Calculated properties

revTPSS run on orthorhombic SnGeSi2O8 in Immm (remark: doubtful: it includes the strain energy of another functional's geometry) finished: energy of formation = -2.15 eV/atom